When an O atom (bonded to 1 Ga and 2 Zn; 1.56 Å from the defect) at interstitial H (charge -1; as a hydroxyl; nearest metals Zn at 2.3 Å, Zn at 2.4 Å, Ga at 2.6 Å, Zn at 2.6 Å and In at 3.0 Å) in non-crystalline In–Ga–Zn oxide with [In]:[Ga]:[Zn] = 1:3:6 is calculated with r²SCAN (remark: not checked against measurements; a learned potential made the glass; metals trap two of the electrons, and in HSE06 such forms are almost never as stable as charge +1; includes a lasting rearrangement of the glass; without the cell's charged background, about 0.2 eV higher per unit of positive charge; with the core hole its sign may differ), the O 1s BE shift (initial state only) vs. mean O BE of the defect-free film is -0.56 eV and the initial-state oxygen 1s core-electron binding energy minus that of the same atom without the defect is -0.60 eV. When an extra Ir atom in amorphous Y2Si2O7 (charge +1, mean over cells' lowest sites) is calculated with r²SCAN (remark: this method missed its lab check; a learned potential made the glass), the minimum interatomic distance to Ir is 2.03 Å. We ran r²SCAN on Br bound to the Al vacancy in Al3Sc (Pm-3m, #221) (Br adjacent to 4 Sc and 8 Al) and found that its lowest of the three local vibrational mode energies of Br (host atoms fixed) is 7 meV, its intermediate ħω of the three localized Br modes in a rigid host lattice is 12 meV and its vibrational quantum hν of Br in a rigid host (stiffest of three modes) is 12 meV. When B on N's site in h-BN (P63/mmc) (at the measured lattice, charge -1, spin 1/2, about C3v symmetry, nucleus: B with 2 N at 1.46 Å and 1 B at 1.57 Å, 1.57 Å from the atom with the most spin, mean of 3 alike) is calculated with PBEsol on HSE06 geometries, the isotropic ¹¹B hyperfine coupling constant is -10.6 MHz, the ¹¹B anisotropic hyperfine constant b (A∥ = a + 2b) is 5.55 MHz, the boron-11 quadrupole coupling constant (QCC) is 4.17 MHz and the integrated spin magnetization in the atom's Voronoi volume is 0.096 electrons. We ran PBE0-D3(BJ)/SMD//B3LYP-D4 on the aqueous reaction H3PO4 + W(O)2(OH)(NHW(O)2(OH)) → W(O)2(OH)(OP(O)(OH)2) + W(O)2(OH)(NH2) (undissociated molecules at 1 mol/L in pure water, no explicit solvent) (remark: checked against only a few measurements) and found that its Gibbs free energy change for the reaction at 25 °C is -36.9 kJ/mol. When Si(111), with one OH on each top Si atom, after replacing 5.2 OH per nm² by F (1.15 nm² cell) is calculated with r²SCAN+rVV10 (remark: from a provisional projection), the average back-bond ICOHP to Si before surface modification (bonds that stay intact, surface Si that receives 1 added F) is -5.62 eV and the mean ICOHP of the intact Si–Si back bonds after modification, for surface Si bonded to 1 added F is -5.70 eV. We ran r²SCAN on TaN (P-6m2) (WC-type structure, in shear on (11-20) along [0001], other stresses relaxed) (remark: past the first instability in r2SCAN) and found that its relative change in shear-plane spacing at 17.5% shear strain is 2.3 %, its relative change in shear-plane spacing at 21% shear strain is 3.2 %, its relative change in shear-plane spacing at 24.5% shear strain is 4.3 % and its relative change in shear-plane spacing at 28% shear strain is 5.5 %. When outward hopping of O atoms at the CoSi(100) surface with Co/Si termination (4 O* per cell, areal density 5.1 nm⁻², weakest-binding O emerging from its minimum-energy site ≤ 2.15 Å deep to its minimum-energy surface site, other O* staying adsorbed) is calculated with BEEF-vdW + harmonic transition-state theory on rescaled rev-vdW-DF2 geometries and vibrations (remark: not checked against measurements; rough, as the saddle is mainly a motion of other atoms; the saddle leads to a state with another adatom moved), the decadic logarithm of the 200 °C rate coefficient in s⁻¹ is 11.6, the decadic logarithm of the 300 °C rate coefficient in s⁻¹ is 11.8 and the decadic logarithm of the 400 °C rate coefficient in s⁻¹ is 12.0. We ran PBEsol ΔSCF on r²SCAN+rVV10 geometries on a C atom (in a molecule with no bond to the surface; bonded to 2 H, N and C) of intact adsorbed BuNH2 on α-cristobalite SiO2(101) with 2.4 OSiMe3 and 2.4 OH per nm² (coverage 0.61 per nm²) (remark: not checked against measurements; one of several forms of this termination) and found that its core-level C 1s binding-energy shift (relative to C bonded to 2 H, N and C in gaseous BuNH2) is -0.80 eV. We ran r²SCAN on an interstitial N2 molecule in amorphous In-Zn oxide (In:Zn = 1:3) (remark: a learned potential made the glass; not checked against measurements; a lower hop is often missed; one hop doesn't show how mobile it is; the sites that gave a value needn't be typical) and found that its σ(min. single-hop Ea) over void-adjacent sites (N2 migration, q = 0) is 0.36 eV. We ran PBEsol ΔSCF on HSE06 geometries on an O atom (bonded to 1 H at 0.97 Å, 2 Zn at 2.00 to 2.10 Å and 1 In at 2.24 Å; bonded to the added H; 2.6 Å into the amorphous InGaZnO4 from the interface) at an O vacancy with added H and F (charge +2; 0.9 Å into the amorphous InGaZnO4 from the interface) in a stack of amorphous InGaZnO4 capped with amorphous SiO2 (model no. 2) (remark: atoms' shifts narrowly missed their lab check; one small model of the interface) and found that its O 1s core-electron binding energy shift (ΔCEBE), zeroed at the interior average of the amorphous InGaZnO4 film without the defect is 2.39 eV, its initial-state term of the O 1s XPS chemical shift, measured from the mean peak position within the amorphous InGaZnO4 layer of the model without the defect is 1.71 eV and its total minus initial-state O 1s BE shift, both measured from the mean line inside the amorphous InGaZnO4 with the defect absent is 0.68 eV. We ran one-shot HSE06 on r²SCAN+rVV10 orbitals and geometries on an isolated slab of 4 cation layers cleaved from bulk brookite TiO2 parallel to (111) (Miller indices referred to a 9.2 × 5.4 × 5.1 Å cell, 7 H2O adsorbed per 74 Å² surface cell on each side) (remark: not checked against measurements; some molecules are loosely bound and turn easily; sensitive to the arrangement of H; the k-mesh can miss a band edge) and found that its ionization energy averaged over both surfaces is 7.71 eV. We ran r²SCAN on an O atom (bonded to 2 In and 1 Zn; 2.54 Å from the defect) at an O vacancy holding one H (charge +1; as H on metal; the missing O was bonded to 4 In; nearest metals In at 2.0 Å, In at 2.4 Å, In at 2.4 Å, In at 2.9 Å and In at 3.4 Å) in a-InZnO (In:Zn = 5:1) (remark: not checked against measurements; a learned potential made the glass; without the cell's charged background, about 0.2 eV higher per unit of positive charge; with the core hole its sign may differ) and found that its O 1s BE shift (initial state only) vs. mean O BE of the defect-free film is 0.04 eV and its initial-state oxygen 1s core-electron binding energy minus that of the same atom without the defect is 0.04 eV. We ran r²SCAN on Al at the Si position next to an interstitial H atom in 4H-SiC (4H polytype, charge 0, on the Si site with 4 C at 1.88 to 1.89 Å, atom: Al with 1 H at 1.71 Å and 3 C at 1.90 to 1.94 Å, part of the defect) and found that its ground-state q_Bader(Al) is 2.29 e. When one N2 molecule in GeS2 in the amorphous state (one amorphous cell, at the diffusion path's bottleneck, nearest atom 2.39 Å from its center in the gas-free matrix, minimum penetrant–matrix distance N–S 2.88 Å) is calculated with transition-state theory on r²SCAN+rVV10 (remark: not checked against measurements; a learned potential made the glass; the top is approximate, as no saddle converged; uncertain by an order of magnitude or more; a real film may be far more permeable), the log₁₀[P/(mol m⁻¹ s⁻¹ Pa⁻¹)] (that cell, dilute gas, 25 °C) is -26.7, the log₁₀[P/(mol m⁻¹ s⁻¹ Pa⁻¹)] (that cell, dilute gas, 200 °C) is -22.3 and the log₁₀[P/(mol m⁻¹ s⁻¹ Pa⁻¹)] (that cell, dilute gas, 400 °C) is -20.0. When Mo3Al (Pm-3n, #223) (Cr3Si-type crystal, [010] shear loading on (001), cell otherwise free to relax) is calculated with RPBE (remark: the same calculation in r2SCAN missed its lab check), the ideal shear strength τ_max (first peak of true stress vs. strain) is 21.4 GPa. When a Ga atom (bonded to 4 O; 2.60 Å from the defect) at interstitial H (charge +1; as a hydroxyl; nearest metals Ga at 2.6 Å, Ga at 2.6 Å, Ga at 2.7 Å, Ga at 3.1 Å and In at 3.3 Å) in amorphous In-Ga oxide (In:Ga = 1:2) is calculated with r²SCAN (remark: not checked against measurements; a learned potential made the glass; includes a lasting rearrangement of the glass; without the cell's charged background, about 0.2 eV higher per unit of positive charge; with the core hole its sign may differ), the Ga 1s BE shift (initial state only) vs. mean Ga BE of the defect-free film is 0.39 eV and the initial-state gallium 1s core-electron binding energy minus that of the same atom without the defect is 0.24 eV. When zinc blende GaN with Zn on 4.17% of the cation sites and Sn on 4.17% of the cation sites (stress-free, one quasi-random Ga44Zn2Sn2N48 cell) is calculated with r²SCAN+rVV10 (remark: not checked against measurements), the unit-cell parameter a is 4.512 Å. When a single Al adatom at a close-packed step of V(110) is calculated with transition-state theory on r²SCAN+rVV10 with PBEsol's prefactor (remark: this method missed its lab check on barriers; the program warned about an electronic state), the hopping rate per path for step descent at 25 °C is 9.3e-07 s⁻¹, the hopping rate per path for step descent at 100 °C is 0.0057 s⁻¹, the hopping rate per path for step descent at 250 °C is 120 s⁻¹ and the hopping rate per path for step descent at 400 °C is 29000 s⁻¹. When the CH3N(CH3)CH2CH adsorbate on the Co/Si-terminated CoSi2(110) facet is calculated with RPBE//rev-vdW-DF2 (remark: the same calculation in rev-vdW-DF2 missed its lab check), the energy of formation from CH4(g), NH3(g) and H2(g) is 4.53 eV. When an O atom (bonded to 1 Ga and 2 Zn; 1.71 Å from the defect) at interstitial H (charge -1; as a hydroxyl; nearest metals Zn at 2.4 Å, Zn at 2.4 Å, Zn at 2.4 Å, Zn at 2.7 Å and Ga at 2.9 Å) in amorphous Ga-Zn oxide (Ga:Zn = 1:2) is calculated with r²SCAN (remark: such values missed their lab check; a learned potential made the glass; it may ionize in a larger cell; metals trap two of the electrons, and in HSE06 such forms are almost never as stable as charge +1; includes a lasting rearrangement of the glass), the ¹⁷O quadrupolar coupling constant C_Q is 3.18 MHz and the asymmetry parameter of the nuclear quadrupole interaction is 0.35. We ran rev-vdW-DF2 on the reaction cyclo[CH2CH2CH2CH2CH2CH2CHCH]* → cyclo[CH2CH2CH2CHCH2CH2CHCH]* + H* on Ir(100) (remark: not checked against measurements) and found that its reaction energy E_rxn, non-interacting separate adsorbates is -0.20 eV. When outward hopping of O at the Sc termination of ScSi(010) (c < a < b, 5.2 O nm⁻² adsorbed layer with 3 atoms per cell, most weakly bound atom from its lowest-energy site at depth 2.15 to 4.3 Å to its lowest-energy site at depth 0 to 2.15 Å, other atoms of the layer left on the surface) is calculated with r²SCAN+rVV10 on rescaled rev-vdW-DF2 geometries (remark: not checked against measurements; metastable, as a structure with a displaced host atom lies lower; the saddle leads to a state with a displaced host atom), the overall classical barrier height (ZPE excluded) is 0.83 eV. When Hf on Ta's site in amorphous Ir45Ta55 (mean over sites) is calculated with r²SCAN (remark: this method missed its lab check; a learned potential made the glass; only 1 site gave a value; sites were chosen for an easy hop of the host's atom), the activation energy of the vacancy hop relative to that of Ta itself (difference in barriers minus vacancy binding) is -1.38 eV. We ran RPBE//rev-vdW-DF2 on the reaction AlH(CH3)2F* → AlH(CH3)F* + CH3* on Al/Ru-terminated RuAl(110) (remark: this method puts whole depositions too far uphill) and found that its reaction energy E_rxn, non-interacting separate adsorbates is -0.83 eV. We ran DD-PBE0 on HSE06 geometries on interstitial Au in wurtzite GaN (P63mc) (charge +2, spin 1/2, about Cs symmetry, nucleus: Au with 2 N at 1.90 to 2.08 Å and 2 Ga at 2.33 to 2.42 Å, part of the defect, 1.9 Å from the atom with the most spin) and found that its integrated spin magnetization in the atom's Voronoi volume is 0.106 electrons. When Sn at the Cd position in zinc-blende CdTe (F-43m, #216) (charge 0, atom: Te with 3 Cd at 2.83 Å and 1 Sn at 3.06 Å, 3.1 Å from the defect) is calculated with r²SCAN ΔSCF (remark: such values missed their lab check, which had only other elements), the Te 3d core-level shift relative to the perfect crystal is -0.26 eV, the initial-state Te 3d binding-energy shift with respect to the pristine crystal is -0.12 eV and the final-state relaxation contribution to the Te 3d BE shift from the perfect-lattice value is -0.14 eV. We ran B2GP-PLYP-D3(BJ)//ωB97X-D3(BJ) on the gas-phase channel e⁻ + MoCl5[N(SiMe3)2] → MoCl5⁺ + N(SiMe3)2 + 2 e⁻ (hmds: bis(trimethylsilyl)amido) (remark: not checked against measurements) and found that its thermochemical threshold Eth(0 K) is 11.04 eV. We ran RPBE on Pd at the coincidence interface of Rh(111) with Ti-terminated TiN(111) (one solute atom per 1.00 nm², matched at 16:13 surface cells, rotated by 13.9°, TiN strained by -0.4% and -0.4%) (remark: the same calculation in r2SCAN missed its lab check; an idealized interface, with no sites tried inside the TiN; the conductor would break within itself first) and found that its Δ(2γ_int) per solute atom in the Rice-Wang model, solute on the Rh fracture surface (negative = embrittling) is -0.31 eV. We ran r²SCAN on r²SCAN+rVV10 geometries on the reaction La-O + NH3 → La-NH2 + H-O of one molecule with one La-O bond in amorphous La2Hf2O7 (at one 2.55 Å bond picked as typical, with the attacked La bonded to 8 O, and the leaving O to 1 Hf and 3 La at angles of 101°, 111° and 115° to the bond) (remark: barely checked against measurements; a learned potential made the glass; other bonds change too; probably about 0.2 eV too low, to judge by coupled cluster on molecules; the search is unsure in glasses with a metal; the attacked bond doesn't fully break; includes a lasting rearrangement of the glass; a higher saddle may lie on the way) and found that its transition-state energy relative to the gas-phase molecule and pristine glass is 2.00 eV. We ran PBEsol ΔSCF on r²SCAN geometries on Nb at the Zr position next to Y at the Zr position in monoclinic ZrO2 (P21/c, #14) (charge 0, atom: Nb with 7 O at 1.89 to 2.27 Å, part of the defect) (remark: such values missed their lab check, which had only other elements) and found that its Nb 3d XPS chemical shift vs. Nb on the Zr site (q = +1) is -0.25 eV. We ran transition-state theory on r²SCAN+rVV10 on the etch step (*N)2SiF2 + HF(g) + H2O(g) → (*N)SiF3 + *NH + H2O(g) (HF breaking the Si-N back bond, with H2O as the proton's relay; once the site has reacted with 1 HF) on amorphous Si3N4 with 4.3 NH2 and 4.3 NH per nm² (at the Si that starts bonded to F at 1.59, F at 1.60, N at 1.71 and N at 1.73 Å, whose 1.71 Å bond breaks, 1.16 nm² cell) (remark: this method missed its lab check on barriers; a proton is already shared or passed in the adsorbed state; its edge-sharing tetrahedra may be unusually reactive; one patch of a glass that a learned potential made; one site of one small amorphous model; the surface is metastable, as it has a lower form) and found that its log10 of the rate constant in s⁻¹ for reaction from the adsorbed state at 25 °C is -9.8, its log10 of the rate constant in s⁻¹ for reaction from the adsorbed state at 250 °C is -0.2 and its log10 of the rate constant in s⁻¹ for reaction from the adsorbed state at 600 °C is 4.9.